DFT results

At the r2SCAN meta-GGA level, a (10-10)-oriented Ni5Si surface in P-62m (t_film = 7.3 Å) shows an average distance from each atom to its closest neighbor of 2.367 angstrom, a slab thickness between the outermost nuclei of 5.995 angstrom and a minimum interatomic distance of 2.337 angstrom. At the r2SCAN meta-GGA level, MgSnPbSe3 in C2 shows an atomic volume of 26.0 Å3/atom. At the rVV10 level, a (010)-oriented Cd2BaCs2O4 surface in C2/m (t_film = 7.9 Å) (remark: doubtful: it includes the strain energy of another functional's geometry) shows an E_surf of 0.57 J/m^2. At the GGA-PBEsol level, HfFe2Ge in Fm-3m shows an a-axis length of 5.908 angstrom, a ρ_calc of 11.68 g/cc, an average distance from each atom to its closest neighbor of 2.558 angstrom and a minimum interatomic distance of 2.558 angstrom. At the GGA-PBEsol level, Pt_Cd in SnCdCu2Te4 in I-42m (1 out of 4) shows a ΔE_sub of 0.87 eV. According to HSE06 hybrid DFT, a (100)-oriented NiMgSi surface in P4/nmm (t_film = 9.6 Å) has a DOS near EF (about ±0.2 eV) of 0.440 states/eV per atom. According to HSE06 hybrid DFT, the (100) surface of Ga4Al2AsSb5 in C2 (19.2 Å film) has an E_surf of 0.59 J/m^2. According to GGA-PBEsol, a (100)-oriented NiW2P3 surface in C2/m (t_film = 6.1 Å) has a work function φ of 4.64 eV. At the DFT-LDA level, HfS3 in P2_1/m shows an average electron effective mass of 0.62 m_0. At the r2SCAN meta-GGA level, NiNb2As in P2_1/m shows an a-axis length of 5.115 angstrom, a b of 3.607 angstrom, a unit cell dimension c of 7.078 angstrom, a ρ_calc of 8.637 g/cc, an average distance from each atom to its closest neighbor of 2.451 angstrom and a ∠(a, c) of the conventional cell of 109.9 deg. According to GGA-PBEsol, Pd_Pt in CaF2-type Al2Pt (1 out of 8) has a DOS near EF (about ±0.4 eV) of 0.388 states/eV per atom. According to HSE06 hybrid DFT, ordered Ba2Hf0.5Zr0.5O4 in Cmmm has an atomic volume of 16.7 Å3/atom. According to r2SCAN meta-GGA, a slab model of the (101) surface of Zn3HfMg2 (roughly 12 Å in thickness, a {310} face of the cubic parent, outermost magnesium substituted with lithium) has a work function φ of 3.68 eV. According to r2SCAN meta-GGA, the (11-20) surface of Mg2HgZnS4 in P3m1 (9.9 Å film) has an electron affinity of 3.87 eV. According to GGA-PBEsol, a slab model of the (010) surface of Rh2Sc7Se2 (≈14-Å-thick layer with the outermost Rh substituted by Ru, indices in the ordered crystal's lattice basis) has a work function φ of 3.89 eV. At the PET-OMAD-S (machine-learned potential) level, Zn2LaGeN in Cmcm shows a G_Hill of 37.58 GPa, an E_VRH of 99.23 GPa, a νH of 0.320, an aggregate compressional wave velocity VP of 4.458 km/s, a speed of sound (shear waves, polycrystal) of 2.292 km/s and a θD from elastic constants of 299.9 K. According to r2SCAN meta-GGA, neutral V_O (3-fold site) in HfMnAs2O8 in I-4m2 (periodic cell with 36 atoms) (remark: not the ground state) has a maximum host-atom displacement Δr_max of 0.392 angstrom. At the GGA-PBEsol level, AlAgY in P-6m2 shows a bulk modulus K of 82 GPa. At the r2SCAN meta-GGA level, the (001) surface of Nb6Mo5Pt in Immm (20.3 Å film) shows a DOS near EF (about ±0.2 eV) of 0.651 states/eV per atom. At the TM level, neutral v_V in VTiO4 in Pmc2_1 (24-atom cell, chemical potentials of the pure elements) (remark: doubtful: it includes the strain energy of another functional's geometry) shows a defect formation energy of 6.24 eV. According to GGA-PBEsol, the (001) surface of Ba4GeBr4 in C2/m (10.0 Å film) has an E_vac − E_VBM of 3.05 eV. At the HSE06@PBE level, a (0001)-oriented ilmenite-type SnZnO3 surface in R-3 (t_film = 9.4 Å) shows an E_vac − E_VBM of 8.19 eV. According to PET-OMAD-S (machine-learned potential), ordered Sr1.5Ca0.5NH in R-3m has a ΔHf of -0.74 eV/atom. According to PET-OMAD-S+D3(BJ) (machine-learned potential), a 2D sheet of ordered W0.5Mo0.5STe in P2/m (2 monolayers) has an energy of cleavage of 0.91 J/m^2. At the HSE06 hybrid DFT level, the (100) surface of Fe3Ir in Pmmn (8.0 Å film) shows a calculated band-gap energy of 0.00 eV. At the DFT-LDA level, neutral Mo_As in ordered MoAs0.5P0.5 in P-6m2 (36-atom cell, chemical potentials of the pure elements) (remark: doubtful: it includes the strain energy of another functional's geometry) shows a defect formation energy of 3.77 eV. At the vdW-DF3-opt2 level, Hg_Tl in PdTlF3 in Pm-3m (1 out of 8) (remark: doubtful: it includes the strain energy of another functional's geometry) shows a ΔE_sub of 2.00 eV. According to GGA-PBEsol, SnInNi6Sc8 in P2/m has an atomic volume of 16.8 Å3/atom. At the HSE06 hybrid DFT level, a (11-20)-oriented Ga3B2NP4 surface in R3m (t_film = 5.2 Å) (remark: doubtful: it includes the strain energy of another functional's geometry) shows an E_surf of 0.92 J/m^2. According to r2SCAN meta-GGA, MgRuRhSi in F-43m has an atomic volume of 13.1 Å3/atom. According to r2SCAN+SOC, Pt_Y in CrB-type YSi in Cmcm (with 6.25% platinum) has a DOS near EF (about ±0.4 eV) of 0.490 states/eV per atom. According to r2SCAN meta-GGA, La2Cu3AuAs4 in C222 has an a-axis length of 6.253 angstrom, a b of 6.312 angstrom and a unit cell dimension c of 9.767 angstrom.